Simulation summary

According to DFT (r2SCAN), an O atom (bonded to 1 In, 1 Ga and 1 Zn; 2.47 Å from the defect) at an O vacancy holding two H (charge 0; as two H on metals; the missing O was bonded to 2 Ga and 1 Zn; nearest metals Zn at 1.7 Å, Ga at 1.9 Å, Ga at 2.1 Å, Ga at 3.1 Å and Zn at 3.3 Å) in amorphous In-Ga-Zn-O (In:Ga:Zn = 1:2:1) (remark: not checked against measurements; a learned potential made the glass; with the core hole its sign may differ) has an O 1s binding energy shift without final-state effects, relative to the O average in the defect-free film of 0.10 eV and an O 1s binding energy shift without final-state effects, relative to the same atom in the absence of the defect of 0.03 eV. According to DFT (r2SCAN), an O atom (bonded to 2 In and 2 Zn; 3.62 Å from the defect) at interstitial H (charge +1; as a hydroxyl; nearest metals Zn at 2.4 Å, In at 2.6 Å, In at 2.7 Å, Zn at 2.9 Å and Zn at 3.0 Å) in amorphous In-Ga-Zn-O (In:Ga:Zn = 1:1:2) (remark: not checked against measurements; a learned potential made the glass; without the cell's charged background, about 0.2 eV higher per unit of positive charge; with the core hole its sign may differ) has an O 1s binding energy shift without final-state effects, relative to the O average in the defect-free film of 0.11 eV and an O 1s binding energy shift without final-state effects, relative to the same atom in the absence of the defect of 0.11 eV. At the DFT (r2SCAN) level, an O atom (bonded to 2 Ga and 1 Zn; 3.72 Å from the defect) at interstitial H (charge -1; as H on metal; nearest metals In at 1.9 Å, Ga at 1.9 Å, Zn at 2.6 Å, Ga at 2.8 Å and Zn at 3.1 Å) in amorphous In-Ga-Zn oxide (In:Ga:Zn = 1:4:1) (remark: not checked against measurements; a learned potential made the glass; usually not the lowest form at this charge; includes a lasting rearrangement of the glass; without the cell's charged background, about 0.2 eV higher per unit of positive charge; with the core hole its sign may differ) shows an O 1s binding energy shift without final-state effects, relative to the O average in the defect-free film of -0.06 eV and an O 1s binding energy shift without final-state effects, relative to the same atom in the absence of the defect of -0.08 eV. At the DFT (r2SCAN) level, an O atom (bonded to 1 Ga and 2 Zn; 2.84 Å from the defect) at an O vacancy (charge +2; the missing O was bonded to 2 Ga and 1 Zn; nearest metals Zn at 2.2 Å, Ga at 2.9 Å, Ga at 3.4 Å, Ga at 3.4 Å and Zn at 3.4 Å) in amorphous Ga-Zn oxide (Ga:Zn = 2:1) (remark: not checked against measurements; a learned potential made the glass; includes a lasting rearrangement of the glass; without the cell's charged background, about 0.2 eV higher per unit of positive charge; with the core hole its sign may differ) shows an O 1s binding energy shift without final-state effects, relative to the O average in the defect-free film of -0.48 eV and an O 1s binding energy shift without final-state effects, relative to the same atom in the absence of the defect of 0.11 eV. According to DFT (r2SCAN), an O atom (bonded to 1 In and 2 Ga; 2.99 Å from the defect) at interstitial H (charge -1; as H on metal; nearest metals In at 1.9 Å, In at 1.9 Å, In at 2.8 Å, Ga at 3.0 Å and Ga at 3.1 Å) in amorphous In-Ga-Zn oxide (In:Ga:Zn = 2:3:1) (remark: not checked against measurements; a learned potential made the glass; usually not the lowest form at this charge; includes a lasting rearrangement of the glass; without the cell's charged background, about 0.2 eV higher per unit of positive charge; with the core hole its sign may differ) has an O 1s binding energy shift without final-state effects, relative to the O average in the defect-free film of -0.36 eV and an O 1s binding energy shift without final-state effects, relative to the same atom in the absence of the defect of -0.10 eV. At the DFT (r2SCAN) level, an O atom (bonded to 3 In; 3.98 Å from the defect) at interstitial H (charge +1; as a hydroxyl; nearest metals Zn at 2.4 Å, Zn at 2.5 Å, Zn at 2.5 Å, Zn at 2.7 Å and In at 3.2 Å) in amorphous In-Ga-Zn-O (In:Ga:Zn = 1:1:4) (remark: not checked against measurements; a learned potential made the glass; without the cell's charged background, about 0.2 eV higher per unit of positive charge; with the core hole its sign may differ) shows an O 1s binding energy shift without final-state effects, relative to the O average in the defect-free film of -0.40 eV and an O 1s binding energy shift without final-state effects, relative to the same atom in the absence of the defect of 0.07 eV. According to DFT (r2SCAN), an O atom (bonded to 3 Ga; 3.54 Å from the defect) at interstitial H (charge -1; as a hydroxyl; nearest metals Ga at 2.4 Å, Ga at 2.6 Å, Ga at 3.0 Å, Ga at 3.4 Å and Ga at 3.4 Å) in amorphous Ga2O3 (a-Ga2O3) (remark: not checked against measurements; a learned potential made the glass; metals trap two of the electrons; includes a lasting rearrangement of the glass; without the cell's charged background, about 0.2 eV higher per unit of positive charge; with the core hole its sign may differ) has an O 1s binding energy shift without final-state effects, relative to the O average in the defect-free film of 0.02 eV and an O 1s binding energy shift without final-state effects, relative to the same atom in the absence of the defect of -0.03 eV. According to DFT (r2SCAN), an O atom (bonded to 3 Ga; 2.77 Å from the defect) at interstitial H (charge -1; as H on metal; nearest metals Ga at 1.6 Å, Zn at 1.9 Å, Ga at 3.0 Å, Ga at 3.2 Å and Ga at 3.2 Å) in gallium zinc oxide (amorphous, 5 Ga per 1 Zn) (remark: not checked against measurements; a learned potential made the glass; usually not the lowest form at this charge; without the cell's charged background, about 0.2 eV higher per unit of positive charge; with the core hole its sign may differ) has an O 1s binding energy shift without final-state effects, relative to the O average in the defect-free film of 0.56 eV and an O 1s binding energy shift without final-state effects, relative to the same atom in the absence of the defect of 0.12 eV. According to DFT (r2SCAN), an O atom (bonded to 3 In and 1 Zn; to 4 In and 1 Zn without the defect; 3.33 Å from the defect) at an O vacancy holding two H (charge +2; as one H on metal and a hydroxyl; the missing O was bonded to 2 In and 2 Zn; nearest metals In at 1.9 Å, Zn at 2.1 Å, Zn at 2.2 Å, In at 2.6 Å and Zn at 3.7 Å) in amorphous In-Ga-Zn-O (In:Ga:Zn = 5:1:3) (remark: not checked against measurements; a learned potential made the glass; without the cell's charged background, about 0.2 eV higher per unit of positive charge; with the core hole its sign may differ) has an O 1s binding energy shift without final-state effects, relative to the O average in the defect-free film of -0.01 eV and an O 1s binding energy shift without final-state effects, relative to the same atom in the absence of the defect of 0.19 eV. According to DFT (r2SCAN), an O atom (bonded to 4 In; 1.92 Å from the defect) at interstitial H (charge +1; as a hydroxyl; nearest metals In at 2.6 Å, In at 2.7 Å, In at 2.8 Å, In at 2.9 Å and In at 2.9 Å) in amorphous In2O3 (a-In2O3) (remark: not checked against measurements; a learned potential made the glass; without the cell's charged background, about 0.2 eV higher per unit of positive charge; with the core hole its sign may differ) has an O 1s binding energy shift without final-state effects, relative to the O average in the defect-free film of 0.33 eV and an O 1s binding energy shift without final-state effects, relative to the same atom in the absence of the defect of 0.16 eV. At the DFT (r2SCAN) level, an O atom (neighbours Zn at 1.94 Å (which has 4 O), Zn at 1.95 Å (5 O), Zn at 1.96 Å (4 O), Zn at 2.02 Å (4 O)) in amorphous In-Ga-Zn-O (In:Ga:Zn = 2:1:2) (non-defective cell, melt-quench realization 5) (remark: not checked against measurements; a learned potential made the glass) shows an O 1s binding energy shift without final-state effects, relative to the O average in the defect-free film of 0.16 eV. According to DFT (r2SCAN), an O atom (bonded to 3 In; 3.76 Å from the defect) at an O vacancy (charge +2; the missing O was bonded to 2 In and 1 Ga; nearest metals Ga at 2.0 Å, In at 2.3 Å, In at 2.6 Å, Ga at 2.9 Å and Ga at 3.7 Å) in indium gallium oxide (amorphous, 2 In per 1 Ga) (remark: not checked against measurements; a learned potential made the glass; without the cell's charged background, about 0.2 eV higher per unit of positive charge; with the core hole its sign may differ) has an O 1s binding energy shift without final-state effects, relative to the O average in the defect-free film of -0.89 eV and an O 1s binding energy shift without final-state effects, relative to the same atom in the absence of the defect of -0.05 eV. At the DFT (r2SCAN) level, an O atom (bonded to 3 In and 1 Zn; 3.96 Å from the defect) at interstitial H (charge +1; as a hydroxyl; nearest metals Zn at 2.4 Å, In at 2.5 Å, Zn at 2.7 Å, In at 2.8 Å and Ga at 2.8 Å) in amorphous In-Ga-Zn-O (In:Ga:Zn = 3:1:2) (remark: not checked against measurements; a learned potential made the glass; without the cell's charged background, about 0.2 eV higher per unit of positive charge; with the core hole its sign may differ) shows an O 1s binding energy shift without final-state effects, relative to the O average in the defect-free film of -0.15 eV and an O 1s binding energy shift without final-state effects, relative to the same atom in the absence of the defect of 0.01 eV. At the DFT (r2SCAN) level, an O atom (bonded to 2 In and 2 Zn; 2.66 Å from the defect) at an O vacancy (charge +2; the missing O was bonded to 1 In and 3 Zn; nearest metals Zn at 1.9 Å, Zn at 2.1 Å, In at 2.5 Å, Zn at 2.6 Å and Zn at 3.1 Å) in amorphous In-Ga-Zn-O (In:Ga:Zn = 2:1:3) (remark: not checked against measurements; a learned potential made the glass; without the cell's charged background, about 0.2 eV higher per unit of positive charge; with the core hole its sign may differ) shows an O 1s binding energy shift without final-state effects, relative to the O average in the defect-free film of -0.33 eV and an O 1s binding energy shift without final-state effects, relative to the same atom in the absence of the defect of -0.10 eV. At the DFT (r2SCAN) level, an O atom (bonded to 3 Ga; 3.81 Å from the defect) at interstitial H (charge -1; as a hydroxyl; nearest metals Ga at 2.6 Å, In at 2.7 Å, Ga at 2.8 Å, Ga at 2.9 Å and Ga at 3.2 Å) in indium gallium oxide (amorphous, 1 In per 5 Ga) (remark: not checked against measurements; a learned potential made the glass; metals trap two of the electrons, and in HSE06 such forms are almost never as stable as charge +1; includes a lasting rearrangement of the glass; without the cell's charged background, about 0.2 eV higher per unit of positive charge; with the core hole its sign may differ) shows an O 1s binding energy shift without final-state effects, relative to the O average in the defect-free film of -0.41 eV and an O 1s binding energy shift without final-state effects, relative to the same atom in the absence of the defect of -0.20 eV. According to DFT (r2SCAN), an O atom (neighbours Ga at 1.89 Å (which has 4 O), In at 2.19 Å (5 O), In at 2.20 Å (5 O), In at 2.51 Å (6 O)) in amorphous In-Ga-Zn-O (In:Ga:Zn = 10:1:1) (non-defective cell, melt-quench realization 5) (remark: not checked against measurements; a learned potential made the glass) has an O 1s binding energy shift without final-state effects, relative to the O average in the defect-free film of 0.26 eV.